Simulation summary

Within HISS + transition-state theory with r²SCAN prefactors, an O vacancy in amorphous Ga-Zn oxide (Ga:Zn = 1:5) (150-atom sample no. 4) (remark: a learned potential made the glass; not checked against measurements; the highest saddle's energy is only estimated) is found to have a log10 of the defect's diffusivity in cm²/s (at 100 °C, Fermi level at the conduction band minimum, with trapping at charge 0) of -34.4, a log10 of the defect's diffusivity in cm²/s (at 200 °C, Fermi level at the conduction band minimum, with trapping at charge 0) of -27.1, a log10 of the defect's diffusivity in cm²/s (at 300 °C, Fermi level at the conduction band minimum, with trapping at charge 0) of -22.4 and a log10 of the defect's diffusivity in cm²/s (at 400 °C, Fermi level at the conduction band minimum, with trapping at charge 0) of -19.1.
interstitial H in amorphous In-Ga oxide (In:Ga = 3:1) (180-atom sample no. 4) was studied in r²SCAN + transition-state theory (remark: a learned potential made the glass; the activation energy is too high, to judge by measurements), where its log10 of the defect's diffusivity in cm²/s (charge +1, at 100 °C) equals -15.4, its log10 of the defect's diffusivity in cm²/s (charge +1, at 200 °C) equals -12.6, its log10 of the defect's diffusivity in cm²/s (charge +1, at 300 °C) equals -10.7 and its log10 of the defect's diffusivity in cm²/s (charge +1, at 400 °C) equals -9.4.
interstitial H in a-InGaZnO4 at a reduced density of 5.24 g/cm³ (simulation cell of 168 atoms, sample ID 3) was studied in HSE06 + transition-state theory with r²SCAN prefactors (remark: a learned potential made the glass; the activation energy is too high, to judge by measurements), where its log10 of the defect's diffusivity in cm²/s (charge +1, at 100 °C) equals -18.3, its log10 of the defect's diffusivity in cm²/s (charge +1, at 200 °C) equals -15.0, its log10 of the defect's diffusivity in cm²/s (charge +1, at 300 °C) equals -12.8 and its log10 of the defect's diffusivity in cm²/s (charge +1, at 400 °C) equals -11.3.
Within HSE06 + transition-state theory with r²SCAN prefactors, V_O in a-Ga2O3 (simulation cell of 180 atoms, sample ID 7) (remark: a learned potential made the glass; not checked against measurements; corrected for the glass's own relaxation) is found to have a log10 of the defect's diffusivity in cm²/s (charge +2, at 100 °C) of -21.9, a log10 of the defect's diffusivity in cm²/s (charge +2, at 200 °C) of -17.5, a log10 of the defect's diffusivity in cm²/s (charge +2, at 300 °C) of -14.6 and a log10 of the defect's diffusivity in cm²/s (charge +2, at 400 °C) of -12.6.
Within HISS + transition-state theory with r²SCAN prefactors, an O vacancy in amorphous Ga-Zn oxide (Ga:Zn = 2:1) (168-atom sample no. 4) (remark: a learned potential made the glass; not checked against measurements) is found to have a log10 of the defect's diffusivity in cm²/s (at 100 °C, Fermi level at the conduction band minimum, with trapping at charge 0) of -42.2, a log10 of the defect's diffusivity in cm²/s (at 200 °C, Fermi level at the conduction band minimum, with trapping at charge 0) of -33.5, a log10 of the defect's diffusivity in cm²/s (at 300 °C, Fermi level at the conduction band minimum, with trapping at charge 0) of -27.8 and a log10 of the defect's diffusivity in cm²/s (at 400 °C, Fermi level at the conduction band minimum, with trapping at charge 0) of -23.7.
Within DD-PBE0 + transition-state theory with r²SCAN prefactors, a-In-Ga-Zn-O (In:Ga:Zn = 1:4:1) containing an H_i defect (simulation cell of 174 atoms, sample ID 1) (remark: a learned potential made the glass; the activation energy is too high, to judge by measurements) is found to have a log10 of the defect's diffusivity in cm²/s (charge +1, at 100 °C) of -17.8, a log10 of the defect's diffusivity in cm²/s (charge +1, at 200 °C) of -14.2, a log10 of the defect's diffusivity in cm²/s (charge +1, at 300 °C) of -12.0 and a log10 of the defect's diffusivity in cm²/s (charge +1, at 400 °C) of -10.5.
Within HSE06 + transition-state theory with r²SCAN prefactors, oxygen vacancy in amorphous In–Ga–Zn–O (In:Ga:Zn = 2:1:2) (simulation cell of 161 atoms, sample ID 5) (remark: a learned potential made the glass; not checked against measurements; corrected for the glass's own relaxation) is found to have a log10 of the defect's diffusivity in cm²/s (charge +2, at 100 °C) of -21.8, a log10 of the defect's diffusivity in cm²/s (charge +2, at 200 °C) of -17.8, a log10 of the defect's diffusivity in cm²/s (charge +2, at 300 °C) of -15.3 and a log10 of the defect's diffusivity in cm²/s (charge +2, at 400 °C) of -13.5.
Within HISS + transition-state theory with r²SCAN prefactors, an O vacancy in amorphous In-Ga-Zn oxide (In:Ga:Zn = 1:3:6) (154-atom sample no. 2) (remark: a learned potential made the glass; not checked against measurements; corrected for the glass's own relaxation) is found to have a log10 of the defect's diffusivity in cm²/s (at 100 °C, Fermi level at the conduction band minimum, with trapping at charge 0) of -29.9, a log10 of the defect's diffusivity in cm²/s (at 200 °C, Fermi level at the conduction band minimum, with trapping at charge 0) of -23.5, a log10 of the defect's diffusivity in cm²/s (at 300 °C, Fermi level at the conduction band minimum, with trapping at charge 0) of -19.3 and a log10 of the defect's diffusivity in cm²/s (at 400 °C, Fermi level at the conduction band minimum, with trapping at charge 0) of -16.5.
oxygen vacancy in amorphous In–Ga–Zn–O (In:Ga:Zn = 3:2:1) (mean of the samples) was studied in r²SCAN + transition-state theory (remark: a learned potential made the glass; not checked against measurements), where its log10 of the defect's diffusivity in cm²/s (charge +2, at 100 °C) equals -17.9, its log10 of the defect's diffusivity in cm²/s (charge +2, at 200 °C) equals -14.4, its log10 of the defect's diffusivity in cm²/s (charge +2, at 300 °C) equals -12.2 and its log10 of the defect's diffusivity in cm²/s (charge +2, at 400 °C) equals -10.6.
Within DD-PBE0 + transition-state theory with r²SCAN prefactors, interstitial H in amorphous In-Ga oxide (In:Ga = 1:5) (180-atom sample no. 6) (remark: a learned potential made the glass; the activation energy is too high, to judge by measurements) is found to have a log10 of the defect's diffusivity in cm²/s (charge +1, at 100 °C) of -22.1, a log10 of the defect's diffusivity in cm²/s (charge +1, at 200 °C) of -17.8, a log10 of the defect's diffusivity in cm²/s (charge +1, at 300 °C) of -14.9 and a log10 of the defect's diffusivity in cm²/s (charge +1, at 400 °C) of -12.8.
a-In-Zn-O (In:Zn = 5:1) containing an H_i defect (mean of the samples) was studied in HSE06 (relaxed in HSE06) + transition-state theory with r²SCAN prefactors (remark: a learned potential made the glass; the activation energy is too high, to judge by measurements), where its log10 of the defect's diffusivity in cm²/s (at 100 °C, Fermi level at the conduction band minimum, with trapping at charge -1) equals -17.4, its log10 of the defect's diffusivity in cm²/s (at 200 °C, Fermi level at the conduction band minimum, with trapping at charge -1) equals -14.1, its log10 of the defect's diffusivity in cm²/s (at 300 °C, Fermi level at the conduction band minimum, with trapping at charge -1) equals -11.9 and its log10 of the defect's diffusivity in cm²/s (at 400 °C, Fermi level at the conduction band minimum, with trapping at charge -1) equals -10.4.
oxygen vacancy in amorphous In–Ga–Zn–O (In:Ga:Zn = 5:1:6) (simulation cell of 162 atoms, sample ID 5) was studied in DD-PBE0 + transition-state theory with r²SCAN prefactors (remark: a learned potential made the glass; not checked against measurements), where its log10 of the defect's diffusivity in cm²/s (at 100 °C, Fermi level at the conduction band minimum, with trapping at charge 0) equals -15.6, its log10 of the defect's diffusivity in cm²/s (at 200 °C, Fermi level at the conduction band minimum, with trapping at charge 0) equals -12.5, its log10 of the defect's diffusivity in cm²/s (at 300 °C, Fermi level at the conduction band minimum, with trapping at charge 0) equals -10.6 and its log10 of the defect's diffusivity in cm²/s (at 400 °C, Fermi level at the conduction band minimum, with trapping at charge 0) equals -9.2.
Within HSE06 (relaxed in HSE06) + transition-state theory with r²SCAN prefactors, a-In-Zn-O (In:Zn = 1:2) containing an H_i defect (mean of the samples) (remark: a learned potential made the glass; the activation energy is too high, to judge by measurements) is found to have a log10 of the defect's diffusivity in cm²/s (charge +1, at 100 °C) of -17.9, a log10 of the defect's diffusivity in cm²/s (charge +1, at 200 °C) of -14.3, a log10 of the defect's diffusivity in cm²/s (charge +1, at 300 °C) of -12.0 and a log10 of the defect's diffusivity in cm²/s (charge +1, at 400 °C) of -10.4.
Within HSE06 + transition-state theory with r²SCAN prefactors, an O vacancy in amorphous In-Ga-Zn oxide (In:Ga:Zn = 1:2:1) (171-atom sample no. 6) (remark: a learned potential made the glass; not checked against measurements) is found to have a log10 of the defect's diffusivity in cm²/s (charge +2, at 100 °C) of -19.2, a log10 of the defect's diffusivity in cm²/s (charge +2, at 200 °C) of -15.4, a log10 of the defect's diffusivity in cm²/s (charge +2, at 300 °C) of -13.0 and a log10 of the defect's diffusivity in cm²/s (charge +2, at 400 °C) of -11.3.
an O vacancy in amorphous In-Ga oxide (In:Ga = 1:2) (180-atom sample no. 1) was studied in r²SCAN + transition-state theory (remark: a learned potential made the glass; not checked against measurements; a lower path may be missing), where its log10 of the defect's diffusivity in cm²/s (charge +2, at 100 °C) equals -16.0, its log10 of the defect's diffusivity in cm²/s (charge +2, at 200 °C) equals -12.7, its log10 of the defect's diffusivity in cm²/s (charge +2, at 300 °C) equals -10.5 and its log10 of the defect's diffusivity in cm²/s (charge +2, at 400 °C) equals -9.0.
Within HSE06 (relaxed in HSE06) + transition-state theory with r²SCAN prefactors, oxygen vacancy in amorphous In–Ga–Zn–O (In:Ga:Zn = 4:2:3) (simulation cell of 168 atoms, sample ID 1) (remark: a learned potential made the glass; not checked against measurements) is found to have a log10 of the defect's diffusivity in cm²/s (at 400 °C, Fermi level at the conduction band minimum, with trapping at charge 0) of -12.1.
Within HSE06 + transition-state theory with r²SCAN prefactors, a-In-Ga-Zn-O (In:Ga:Zn = 2:2:1) containing an H_i defect (simulation cell of 168 atoms, sample ID 1) (remark: a learned potential made the glass; the activation energy is too high, to judge by measurements) is found to have a log10 of the defect's diffusivity in cm²/s (charge +1, at 100 °C) of -17.9, a log10 of the defect's diffusivity in cm²/s (charge +1, at 200 °C) of -14.2, a log10 of the defect's diffusivity in cm²/s (charge +1, at 300 °C) of -11.9 and a log10 of the defect's diffusivity in cm²/s (charge +1, at 400 °C) of -10.3.
oxygen vacancy in amorphous In–Ga–Zn–O (In:Ga:Zn = 4:1:1) (simulation cell of 174 atoms, sample ID 5) was studied in r²SCAN + transition-state theory (remark: a learned potential made the glass; not checked against measurements; a lower path may be missing), where its log10 of the defect's diffusivity in cm²/s (charge +2, at 100 °C) equals -21.4, its log10 of the defect's diffusivity in cm²/s (charge +2, at 200 °C) equals -16.8, its log10 of the defect's diffusivity in cm²/s (charge +2, at 300 °C) equals -13.8 and its log10 of the defect's diffusivity in cm²/s (charge +2, at 400 °C) equals -11.7.
Within HISS + transition-state theory with r²SCAN prefactors, a-Ga-Zn-O (Ga:Zn = 5:1) containing an H_i defect (simulation cell of 174 atoms, sample ID 4) (remark: a learned potential made the glass; the activation energy is too high, to judge by measurements) is found to have a log10 of the defect's diffusivity in cm²/s (at 100 °C, Fermi level at the conduction band minimum, with trapping at charge -1) of -24.1, a log10 of the defect's diffusivity in cm²/s (at 200 °C, Fermi level at the conduction band minimum, with trapping at charge -1) of -19.3, a log10 of the defect's diffusivity in cm²/s (at 300 °C, Fermi level at the conduction band minimum, with trapping at charge -1) of -16.1 and a log10 of the defect's diffusivity in cm²/s (at 400 °C, Fermi level at the conduction band minimum, with trapping at charge -1) of -13.8.
Within r²SCAN + transition-state theory, interstitial H in amorphous Ga-Zn oxide (Ga:Zn = 1:2) (mean over samples) (remark: a learned potential made the glass; the activation energy is too high, to judge by measurements) is found to have a log10 of the defect's diffusivity in cm²/s (at 100 °C, Fermi level at the conduction band minimum, with trapping at charge -1) of -18.7, a log10 of the defect's diffusivity in cm²/s (at 200 °C, Fermi level at the conduction band minimum, with trapping at charge -1) of -15.0, a log10 of the defect's diffusivity in cm²/s (at 300 °C, Fermi level at the conduction band minimum, with trapping at charge -1) of -12.7 and a log10 of the defect's diffusivity in cm²/s (at 400 °C, Fermi level at the conduction band minimum, with trapping at charge -1) of -11.0.
oxygen vacancy (V_O) in amorphous indium zinc oxide with In:Zn = 1:3 (simulation cell of 153 atoms, sample ID 5) was studied in DD-PBE0 + transition-state theory with r²SCAN prefactors (remark: a learned potential made the glass; not checked against measurements), where its log10 of the defect's diffusivity in cm²/s (at 100 °C, Fermi level at the conduction band minimum, with trapping at charge 0) equals -21.8, its log10 of the defect's diffusivity in cm²/s (at 200 °C, Fermi level at the conduction band minimum, with trapping at charge 0) equals -16.8, its log10 of the defect's diffusivity in cm²/s (at 300 °C, Fermi level at the conduction band minimum, with trapping at charge 0) equals -13.6 and its log10 of the defect's diffusivity in cm²/s (at 400 °C, Fermi level at the conduction band minimum, with trapping at charge 0) equals -11.3.
oxygen vacancy in amorphous In–Ga–Zn–O (In:Ga:Zn = 2:1:3) (mean of the samples) was studied in r²SCAN + transition-state theory (remark: a learned potential made the glass; not checked against measurements), where its log10 of the defect's diffusivity in cm²/s (at 100 °C, Fermi level at the conduction band minimum, with trapping at charge 0) equals -19.2, its log10 of the defect's diffusivity in cm²/s (at 200 °C, Fermi level at the conduction band minimum, with trapping at charge 0) equals -15.4, its log10 of the defect's diffusivity in cm²/s (at 300 °C, Fermi level at the conduction band minimum, with trapping at charge 0) equals -12.9 and its log10 of the defect's diffusivity in cm²/s (at 400 °C, Fermi level at the conduction band minimum, with trapping at charge 0) equals -11.2.
a-In-Zn-O (In:Zn = 2:1) containing an H_i defect (simulation cell of 168 atoms, sample ID 4) was studied in DD-PBE0 + transition-state theory with r²SCAN prefactors (remark: a learned potential made the glass; the activation energy is too high, to judge by measurements), where its log10 of the defect's diffusivity in cm²/s (charge +1, at 100 °C) equals -19.7, its log10 of the defect's diffusivity in cm²/s (charge +1, at 200 °C) equals -15.8, its log10 of the defect's diffusivity in cm²/s (charge +1, at 300 °C) equals -13.3 and its log10 of the defect's diffusivity in cm²/s (charge +1, at 400 °C) equals -11.6.
Within DD-PBE0 + transition-state theory with r²SCAN prefactors, interstitial H in amorphous Ga-Zn oxide (Ga:Zn = 1:1) (162-atom sample no. 2) (remark: a learned potential made the glass; the activation energy is too high, to judge by measurements) is found to have a log10 of the defect's diffusivity in cm²/s (charge +1, at 100 °C) of -16.7, a log10 of the defect's diffusivity in cm²/s (charge +1, at 200 °C) of -13.4, a log10 of the defect's diffusivity in cm²/s (charge +1, at 300 °C) of -11.2 and a log10 of the defect's diffusivity in cm²/s (charge +1, at 400 °C) of -9.8.
Within DD-PBE0 + transition-state theory with r²SCAN prefactors, interstitial H in amorphous In-Ga oxide (In:Ga = 1:1) (180-atom sample no. 2) (remark: a learned potential made the glass; the activation energy is too high, to judge by measurements) is found to have a log10 of the defect's diffusivity in cm²/s (charge +1, at 100 °C) of -18.9, a log10 of the defect's diffusivity in cm²/s (charge +1, at 200 °C) of -15.1, a log10 of the defect's diffusivity in cm²/s (charge +1, at 300 °C) of -12.6 and a log10 of the defect's diffusivity in cm²/s (charge +1, at 400 °C) of -10.9.
Within HISS + transition-state theory with r²SCAN prefactors, oxygen vacancy in amorphous In–Ga–Zn–O (In:Ga:Zn = 10:1:1) (mean of the samples) (remark: a learned potential made the glass; not checked against measurements) is found to have a log10 of the defect's diffusivity in cm²/s (charge +2, at 100 °C) of -20.4, a log10 of the defect's diffusivity in cm²/s (charge +2, at 200 °C) of -16.3, a log10 of the defect's diffusivity in cm²/s (charge +2, at 300 °C) of -13.8 and a log10 of the defect's diffusivity in cm²/s (charge +2, at 400 °C) of -12.0.
Within HISS + transition-state theory with r²SCAN prefactors, H interstitial in amorphous In2O3 (simulation cell of 180 atoms, sample ID 3) (remark: a learned potential made the glass; the activation energy is too high, to judge by measurements; the highest saddle's energy is only estimated) is found to have a log10 of the defect's diffusivity in cm²/s (charge +1, at 100 °C) of -19.6, a log10 of the defect's diffusivity in cm²/s (charge +1, at 200 °C) of -15.7, a log10 of the defect's diffusivity in cm²/s (charge +1, at 300 °C) of -13.1 and a log10 of the defect's diffusivity in cm²/s (charge +1, at 400 °C) of -11.3.
interstitial H in amorphous In-Ga-Zn oxide (In:Ga:Zn = 2:3:1) (174-atom sample no. 2) was studied in HSE06 + transition-state theory with r²SCAN prefactors (remark: a learned potential made the glass; the activation energy is too high, to judge by measurements), where its log10 of the defect's diffusivity in cm²/s (charge +1, at 100 °C) equals -21.5, its log10 of the defect's diffusivity in cm²/s (charge +1, at 200 °C) equals -17.3, its log10 of the defect's diffusivity in cm²/s (charge +1, at 300 °C) equals -14.5 and its log10 of the defect's diffusivity in cm²/s (charge +1, at 400 °C) equals -12.6.
oxygen vacancy in amorphous In–Ga–Zn–O (In:Ga:Zn = 1:1:2) (simulation cell of 162 atoms, sample ID 1) was studied in HSE06 + transition-state theory with r²SCAN prefactors (remark: a learned potential made the glass; not checked against measurements; corrected for the glass's own relaxation), where its log10 of the defect's diffusivity in cm²/s (at 100 °C, Fermi level at the conduction band minimum, with trapping at charge 0) equals -18.9, its log10 of the defect's diffusivity in cm²/s (at 200 °C, Fermi level at the conduction band minimum, with trapping at charge 0) equals -15.1, its log10 of the defect's diffusivity in cm²/s (at 300 °C, Fermi level at the conduction band minimum, with trapping at charge 0) equals -12.8 and its log10 of the defect's diffusivity in cm²/s (at 400 °C, Fermi level at the conduction band minimum, with trapping at charge 0) equals -11.3.
oxygen vacancy in amorphous In–Ga–Zn–O (In:Ga:Zn = 3:1:2) (simulation cell of 168 atoms, sample ID 6) was studied in HSE06 (relaxed in HSE06) + transition-state theory with r²SCAN prefactors (remark: a learned potential made the glass; not checked against measurements; corrected for the glass's own relaxation; a lower path may be missing), where its log10 of the defect's diffusivity in cm²/s (charge +2, at 100 °C) equals -20.7, its log10 of the defect's diffusivity in cm²/s (charge +2, at 200 °C) equals -16.5, its log10 of the defect's diffusivity in cm²/s (charge +2, at 300 °C) equals -13.8 and its log10 of the defect's diffusivity in cm²/s (charge +2, at 400 °C) equals -11.9.